First-principles data

With MACE-MPA-0 (machine-learned potential), we obtain for rock-salt scandium arsenide a bulk modulus of 83 GPa.
With PBEsol, we obtain for antifluorite Rb2S (Fm-3m) a bulk modulus of 18 GPa.
Calculations on Hf2TiN3 (P-3m1, #164) with PBEsol yield a bulk modulus of 285 GPa.
With PBEsol, we obtain for ScNi2Ga (Fm-3m, #225) a bulk modulus of 148 GPa.
With PBEsol, we obtain for NbPt2 (Immm, #71) a bulk modulus of 275 GPa.
With PBE, we obtain for TaRuCo2 (P4/mmm, #123) a bulk modulus of 256 GPa.
With PET-OMAD-S (machine-learned potential), we obtain for Heusler HfCu2Al (Fm-3m) a bulk modulus of 133 GPa.
With PBEsol, we obtain for B32 LiGa a bulk modulus of 48 GPa.
Calculations on InAl2P2As (I-4m2, #119) with PBEsol yield a bulk modulus of 75 GPa.
Calculations on ordered Mg0.5Zn0.5O (R-3m, #166) (-0.8% uniaxial strain along [1-100]) with PBEsol yield a bulk modulus of 175 GPa.
Calculations on CaGaC (P4/nmm, #129) with SevenNet-l3i5 (machine-learned potential) (remark: doubtful: the cell is unstable against strain in DFT) yield a bulk modulus of 60 GPa.
Calculations on ordered CsI0.5Cl0.5 (P4/mmm, #123) with LDA yield a bulk modulus of 19 GPa.